{"compound": "bare Mo(110) versus AlN(0001), with NH2 on three in four of the top Al atoms and NH3 on the rest", "system": "initial uptake of MoCl5 after the inhibitor ethanol (100 Pa; a full layer wherever it stays), precursor at 10 Pa", "method": "transition-state theory on r²SCAN+rVV10 (no better than guessing on published processes)", "remark": "this method missed its lab check on sticking probabilities; first steps on ideal surfaces, not a film's selectivity; this approach missed its lab check on selectivity; uptake on AlN may be too low; uptake on Mo(110) is rough", "log10(R_Mo(110)/R_AlN) for uptake at 250 °C": 3.2, "log10(R_Mo(110)/R_AlN) for uptake at 400 °C": 3.6, "log10(R_Mo(110)/R_AlN) for uptake at 550 °C": 3.8}